Compound; Case; Theory; Remark; Result
bare Mo(110); "reaction MoO2Cl2 → MoOCl2* + O* at a full inhibitor layer of methanethiol (bound by MeSH → CH3S* + ½ H2; 7.8 per nm²), less one molecule per cell,, 1.54 nm² cell, gas at 10 Pa"; transition-state theory on r²SCAN+rVV10; "not checked against measurements; a higher saddle may lie on the way; the inhibitors move aside, over an unknown barrier; the product can fall back, so it assumes a further step that takes 1 s; with estimated vibrations"; "log10 of net reaction events per site per second at 250 °C, disregarding competing reactions 3.1; log10 of net reaction events per site per second at 400 °C, disregarding competing reactions 2.4; log10 of net reaction events per site per second at 550 °C, disregarding competing reactions 1.9"
amorphous MoO3 with 4.1 OH per nm² (a model of molybdenum's native oxide); reaction SiMe3(NMe2) → SiMe3* + NMe2* (SiMe3(NMe2) = (dimethylamino)trimethylsilane), 1.46 nm² cell, gas at 10 Pa; transition-state theory on rev-vdW-DF2//r²SCAN+rVV10; "this method missed its lab check on sticking probabilities; a lower, reacted state exists; an electron probably moves on adsorption; one patch of a glass that a learned potential made; the adsorbed molecule is an ion; the product can fall back, so it assumes a further step that takes 1 s; with estimated vibrations"; "log10 of net reaction events per site per second at 150 °C, disregarding competing reactions -7.8; log10 of net reaction events per site per second at 250 °C, disregarding competing reactions -6.9; log10 of net reaction events per site per second at 350 °C, disregarding competing reactions -6.9; log10 of net reaction events per site per second at 450 °C, disregarding competing reactions -8.1"
non-crystalline Al₂O₃ with 7.2 surface OH groups per square nanometer; "reaction MoCl5 → MoCl4* + Cl* at a full inhibitor layer of acetic acid (bound by AcOH + OH* → C2H3O2* + H2O; 5.4 per nm²), less one molecule per cell,, 1.11 nm² surface unit cell, gas-phase pressure of 10 Pa"; transition-state theory on optB88-vdW//r²SCAN+rVV10; "not checked against measurements; a structure isn't fully relaxed; from a constrained structure, not a true saddle; one patch of a glass that a learned potential made; the product can fall back, so it assumes a further step that takes 1 s; the reference layer relaxed to a lower form; the slab has a lower form; with estimated vibrations"; "log10 of net reaction events per site per second at 250 °C, disregarding competing reactions -26.1; log10 of net reaction events per site per second at 400 °C, disregarding competing reactions -23.3; log10 of net reaction events per site per second at 550 °C, disregarding competing reactions -21.6"
W (110), bare; reaction Mo(cht)(CO)3 → Mo(cht)(CO)2* + CO* (Mo(cht)(CO)3 = tricarbonyl(cycloheptatriene)molybdenum), 1.13 nm² surface unit cell, gas-phase pressure of 10 Pa; transition-state theory on optB88-vdW//r²SCAN+rVV10; "r2SCAN+rVV10 missed its lab check on sticking probabilities; the adsorbed molecule has a nearly broken bond; the product can fall back, so it assumes a further step that takes 1 s; with estimated vibrations"; "log10 of net reaction events per site per second at 150 °C, disregarding competing reactions 3.9; log10 of net reaction events per site per second at 250 °C, disregarding competing reactions 3.1; log10 of net reaction events per site per second at 350 °C, disregarding competing reactions 2.6; log10 of net reaction events per site per second at 450 °C, disregarding competing reactions 2.1"
amorphous SiO2 with 4.1 OH per nm²; reaction OH* + benzotriazole → C6H4N3* + H2O, 1.45 nm² cell, gas at 10 Pa; transition-state theory on HSE06-D3(BJ)//r²SCAN+rVV10; "r2SCAN+rVV10 missed its lab check on sticking probabilities; one patch of a glass that a learned potential made; the slab has a lower form"; "log10 of net reaction events per site per second at 150 °C, disregarding competing reactions -3.7; log10 of net reaction events per site per second at 250 °C, disregarding competing reactions -1.1; log10 of net reaction events per site per second at 350 °C, disregarding competing reactions -1.1; log10 of net reaction events per site per second at 450 °C, disregarding competing reactions -1.2"
amorphous Si₃N₄ film surface with NH₂ and NH site densities of 4.3 and 4.3 nm⁻², respectively; "reaction WF6 → WF5* + F* at a full inhibitor layer of acetic acid (bound by AcOH + NH2* → C2H3O2* + NH3; 4.3 per nm²), 1.16 nm² surface unit cell, gas-phase pressure of 10 Pa"; transition-state theory on r²SCAN+rVV10; "not checked against measurements; its edge-sharing tetrahedra may be unusually reactive; one patch of a glass that a learned potential made; the product can fall back, so it assumes a further step that takes 1 s; the slab has a lower form; with estimated vibrations"; "log10 of net reaction events per site per second at 250 °C, disregarding competing reactions -3.8; log10 of net reaction events per site per second at 400 °C, disregarding competing reactions -5.7; log10 of net reaction events per site per second at 550 °C, disregarding competing reactions -6.8"
non-crystalline HfO₂ with 6.7 surface OH groups per square nanometer; "reaction O-H* + HfCp2Cl2 → O-Hf(C5H5)Cl2* + CpH (HfCp2Cl2 = dichlorobis(cyclopentadienyl)hafnium) at a full inhibitor layer of bis(dimethylamino)dimethylsilane (bound by SiMe2(NMe2)2 + H* → SiC4H12N* + C2H7N; 1.7 per nm²), 1.19 nm² surface unit cell, gas-phase pressure of 10 Pa"; transition-state theory on ωB97M-V//r²SCAN+rVV10; "not checked against measurements; from a constrained structure, not a true saddle; includes a rearrangement of the surface; one patch of a glass that a learned potential made; with estimated vibrations"; "log10 of net reaction events per site per second at 150 °C, disregarding competing reactions -22.2; log10 of net reaction events per site per second at 250 °C, disregarding competing reactions -18.4; log10 of net reaction events per site per second at 350 °C, disregarding competing reactions -15.8"
bare Ru(0001); "reaction Ru(chd)(CO)3 → Ru(chd)(CO)2* + CO* (Ru(chd)(CO)3 = tricarbonyl(1,3-cyclohexadiene)ruthenium) at a full inhibitor layer of 3-hexyne (bound by hexyne → C6H9* + ½ H2; 3.2 per nm²), less one molecule per cell,, 1.57 nm² cell, gas at 10 Pa"; transition-state theory on optB88-vdW//r²SCAN+rVV10; "not checked against measurements; from a constrained structure, not a true saddle; other bonds change too; the inhibitors move aside, over an unknown barrier; the rate leaves out the wait in a deeper state, so may be far too fast; the top may be a constrained point on the way into the layer; with estimated vibrations"; "log10 of net reaction events per site per second at 150 °C, disregarding competing reactions -3.1; log10 of net reaction events per site per second at 250 °C, disregarding competing reactions -3.2; log10 of net reaction events per site per second at 350 °C, disregarding competing reactions -3.3"